Pt2Al [Pnma], (012) surface / DFT-r2SCAN / surface formation energy: 1.78 J m-2
RuSrO4(112) surface [I41/a] / DFT-r2SCAN / surface formation energy: 0.55 J m-2
Zr4YN5 [C2/m] / DFT-r2SCAN / average volume per atom: 12.5 Å³/atom
K3SbS3 [P213] / DFT-HSE06 / calculated energy band gap: 3.55 eV
AgCu7(111) surface [Fm-3m] / DFT-r2SCAN / surface formation energy: 1.39 J m-2
Co3Y(010) surface [Cmcm] / DFT-r2SCAN / surface formation energy: 1.55 J m-2
TlCdN3O6 [R3] / the study of doping limits (r2SCAN+rVV10, against HSE06's band edges) / upper limit of the Fermi level under n-type doping, measured down from the CBM: 1.50 eV / p-type Fermi-level pinning energy above the valence-band maximum: 0.87 eV
CrBa16Ge16Si15 [R3] / DFT-r2SCAN (remark: the magnetic order is undecided) / total magnetic moment per atom: 0.09 μ_B/atom